Compound & Method & Remark & Intra-adsorbate C–H bond length [Å] & Longest C-O bond length in the adsorbate [Å] \\
\hline
Ru(CH3CH)Cp(CO)2 adsorbed on Ru(10-15) & rev-vdW-DF2 & some starts fell apart, so it may be short-lived & 1.16 & 1.29 \\